At the r2SCAN level, a (001)-oriented surface of ordered CuInTe$_{0.5}$S$_{1.5}$ [No. 5] shows a specific surface energy of 0.43 J/m².
According to r2SCAN, a (212)-oriented surface of L10 MnPd has a specific surface energy of 1.85 J/m².
According to r2SCAN+rVV10, a (101)-oriented surface of defect chalcopyrite HgGa$_2$S$_4$ [No. 82] has a specific surface energy of 0.59 J/m².
At the r2SCAN level, the (001) surface of Zr2Zn [I4/mmm] shows a specific surface energy of 1.61 J/m².
According to r2SCAN, a (110)-oriented surface of ordered Mg$_{0.25}$Cd$_{0.25}$Zn$_{0.5}$Te [No. 82] (another cut) has a specific surface energy of 0.59 J/m².
According to r2SCAN, the (113) surface of Nb2Ga3Al3 [P-4m2] has a specific surface energy of 1.78 J/m².
According to r2SCAN, a (310)-oriented surface of Dy$_3$U$_2$Ru$_4$ intermetallic [No. 12] has a specific surface energy of 1.19 J/m².
At the LDA level, the (01-12) surface of Ti3ON [R3c] shows a specific surface energy of 2.40 J/m².